## Na2ZnSnO4 (space group C2/m)
PBEsol+D3 results
remark: doubtful
direction-averaged hole mass m$_h$ (harmonic mean): 1.837 m0

## rhombohedral CdPSe$_3$ (space group No. 148)
LAK results
direction-averaged hole mass m$_h$ (harmonic mean): 1.013 m0

## rhombohedral ordered GaAl$_{0.5}$In$_{0.5}$O$_3$ (space group No. 146)
DFT-r2SCAN results
remark: doubtful
direction-averaged hole mass m$_h$ (harmonic mean): 1.484 m0

## monoclinic Cu$_3$In$_2$AlO$_6$ (space group No. 12)
DFT (LDA) results
remark: doubtful
direction-averaged hole mass m$_h$ (harmonic mean): 1.527 m0

## AsPTe3 (space group C2/m), sheet, 1 layer
PBE+D3(BJ) results
direction-averaged hole mass m$_h$ (harmonic mean): 0.247 m0

## orthorhombic ordered Cd$_{0.5}$Zn$_{0.5}$Se$_{0.25}$Te$_{0.75}$ (space group No. 25)
WC results
direction-averaged hole mass m$_h$ (harmonic mean): 0.158 m0

## monoclinic La$_3$Y$_3$Nb$_2$O$_{14}$ (space group No. 5)
WC results
direction-averaged hole mass m$_h$ (harmonic mean): 1.706 m0

## hexagonal Sb$_2$Ge$_3$O$_9$ (space group No. 176), 2D slab, 2 monolayers
DFT (LDA) results
direction-averaged hole mass m$_h$ (harmonic mean): 1.642 m0

## cubic ordered CdSe$_{0.75}$S$_{0.25}$ (space group No. 215)
PBE+D4 results
direction-averaged hole mass m$_h$ (harmonic mean): 0.175 m0
isotropic shear modulus μ (Hill approximation): 14.01 GPa
VRH-averaged elastic modulus E: 38.50 GPa
E$_{mix}$ (ref. CdSe and CdS, both F$\bar{4}$3m): 4.157 meV atom⁻¹
Poisson's ratio (Voigt–Reuss–Hill average): 0.374
polycrystalline P-wave velocity: 3.625 km/s

## BaSr3Si4N8 (space group Cm)
revPBE+D3(BJ) results
direction-averaged hole mass m$_h$ (harmonic mean): 0.848 m0

## cubic ordered Mg$_{0.5}$Cd$_{0.5}$Cr$_2$Se$_4$ (space group No. 216)
PBEsol+U results
direction-averaged hole mass m$_h$ (harmonic mean): 0.469 m0
largest on-site spin moment: 3.401 μB
E$_{mix}$ (ref. CdCr$_2$Se$_4$ and MgCr$_2$Se$_4$, both Fd$\bar{3}$m): -0.094 meV atom⁻¹

## monoclinic Mg$_2$ZnCl$_6$ (space group No. 12), 2D slab, layer count 1
r2SCAN+D3(BJ) results
direction-averaged hole mass m$_h$ (harmonic mean): 1.450 m0

## tetragonal ordered PbHf$_{0.5}$Ti$_{0.5}$O$_3$ (space group No. 87)
LDA+U results
remark: doubtful
direction-averaged hole mass m$_h$ (harmonic mean): 0.673 m0

## rhombohedral ordered Zn$_{0.5}$Cd$_{0.5}$SnO$_3$ (space group No. 146)
MS2 results
direction-averaged hole mass m$_h$ (harmonic mean): 2.512 m0

## orthorhombic ordered CdSe$_{0.5}$S$_{0.25}$Te$_{0.25}$ (space group No. 38)
mBJ results
direction-averaged hole mass m$_h$ (harmonic mean): 0.396 m0

## monoclinic MgCd$_4$ZnSe$_6$ (space group No. 6)
DFT (LDA) results
direction-averaged hole mass m$_h$ (harmonic mean): 0.206 m0

## monoclinic SnSSe (space group No. 10)
PBE+D3(BJ) results
remark: doubtful
direction-averaged hole mass m$_h$ (harmonic mean): 1.257 m0

## rhombohedral ordered In$_{0.5}$Ga$_{0.5}$ScO$_3$ (space group No. 146)
DFT-PBE results
remark: doubtful
direction-averaged hole mass m$_h$ (harmonic mean): 1.524 m0

## WMo2S3Se3 (space group Cm), sheet, 1 layer
DFT (LDA) results
direction-averaged hole mass m$_h$ (harmonic mean): 0.597 m0

## tetragonal Sr$_2$ZnN$_2$ (space group No. 139)
optB88-vdW results
remark: doubtful
direction-averaged hole mass m$_h$ (harmonic mean): 0.779 m0

## monoclinic BiAsSb$_2$S$_6$ (space group No. 8)
GLLB-SC results
direction-averaged hole mass m$_h$ (harmonic mean): 1.093 m0

## W$_2$MoTe$_2$S$_2$Se$_2$, 2D slab
DFT-r2SCAN results
direction-averaged hole mass m$_h$ (harmonic mean): 0.476 m0
enthalpy of mixing from the two-dimensional end members W$_2$MoS$_4$Se$_2$ and W$_2$MoTe$_4$Se$_2$ of the same structure type: 4.811 meV atom⁻¹

## ZnCd3Se4O12 (space group P-1)
PBE+D3 results
remark: doubtful
direction-averaged hole mass m$_h$ (harmonic mean): 2.992 m0

## monoclinic Na$_4$GeO$_3$ (space group No. 9)
DFT-PBEsol results
direction-averaged hole mass m$_h$ (harmonic mean): 1.766 m0